Calculated properties

r2SCAN run on SrMg2H6 in P4/mmm (remark: doubtful: two programs disagree under PBEsol) finished: signed birefringence (n_ε − n_ω) = -0.093
HLE16 run on LiZrPtGa in F-43m finished: signed birefringence (n_ε − n_ω) = 0.000
r2SCAN run on ZnGeO3 ilmenite (remark: doubtful: two programs disagree under PBEsol) finished: signed birefringence (n_ε − n_ω) = -0.043
PBEsol run on MgZnGe2O6 in R3 finished: signed birefringence (n_ε − n_ω) = -0.064
r2SCAN run on HfSn2O6 in P-31m (remark: doubtful: two programs disagree under PBEsol) finished: signed birefringence (n_ε − n_ω) = -0.068
PBEsol run on NaLiO2 in P63/mmc (remark: doubtful: two programs disagree under PBEsol) finished: signed birefringence (n_ε − n_ω) = 0.121
PBEsol run on MgZn2F6 in P-31m, at 16 GPa (remark: doubtful: two programs disagree under PBEsol) finished: signed birefringence (n_ε − n_ω) = -0.046
PBEsol run on LuAlWO6 in P312 finished: signed birefringence (n_ε − n_ω) = -0.096
r2SCAN run on ScCuS2 in R-3m (remark: doubtful: two programs disagree under PBEsol) finished: signed birefringence (n_ε − n_ω) = 0.139
r2SCAN run on rock salt PbTe in Fm-3m finished: signed birefringence (n_ε − n_ω) = 0.000
PBEsol run on Mg5O2Te3 in I-4m2 (remark: doubtful: two programs disagree under PBEsol) finished: signed birefringence (n_ε − n_ω) = 0.066
PBEsol run on PbHfO3 in R-3 (remark: doubtful) finished: signed birefringence (n_ε − n_ω) = -0.100